formula	symmetry	case	theory	remark	result
carbon bisulfide	P42/mnm	under 1.5 GPa pressure	HSE06+D3(BJ)	doubtful	orientationally averaged effective hole mass (harmonic average) 0.791 m₀
VS2H	R3m	+3% [1-100] uniaxial strain	r2SCAN+D3(BJ)	-	orientationally averaged effective hole mass (harmonic average) 1.908 m₀; elastic strain energy 7.011 meV/atom; uniaxial stress (+ tensile, − compressive) 5.581 GPa
calcite-type indium(III) borate	R-3c	-2% [1-100] uniaxial strain	r²SCAN	-	orientationally averaged effective hole mass (harmonic average) 1.450 m₀; elastic strain energy 3.265 meV/atom; uniaxial stress (+ tensile, − compressive) -4.762 GPa
C11H24Cl6In2Te2	P-1	-	PBEsol+D3(BJ)	-	orientationally averaged effective hole mass (harmonic average) 4.600 m₀
germanium disulphide	P21/c	-	HSE06+D3	doubtful	orientationally averaged effective hole mass (harmonic average) 0.826 m₀
AgHS	Aem2	-	DFT-LDA	-	orientationally averaged effective hole mass (harmonic average) 0.489 m₀
Ba3SrPd4Te4	C2	+0.75% biaxial strain in the (010) plane	GGA-PBEsol	doubtful: the gap is so narrow that the bands may be inverted	orientationally averaged effective hole mass (harmonic average) 0.170 m₀
InGa6P7	I-4m2	+1% biaxial strain in the (110) plane	GGA-PBEsol	-	orientationally averaged effective hole mass (harmonic average) 0.206 m₀; elastic strain energy 1.547 meV/atom; direction-averaged in-plane stress σ_ip (positive for tension) 1.276 GPa